Computed values

diffusion of the interstitial O along the coincidence interface of Al3Sc(111) with Ru(0001), matched at 3:13 surface cells, rotated by 16.1°, Ru strained by 2.7% and 2.7%; r²SCAN (remark: this method missed its lab check; an idealized interface); segregation energy relative to the same defect in bulk Al3Sc (negative = favourable): -0.57 eV
diffusion of the interstitial C along the coincidence interface of Al3Sc(111) with two sheets of graphene, matched at 3:16 surface cells, rotated by 30°, graphene strained by 1.8% and 1.8%; rev-vdW-DF2 (remark: the same calculation in r2SCAN missed its lab check; an idealized interface); segregation energy relative to the same defect in bulk Al3Sc (negative = favourable): -0.59 eV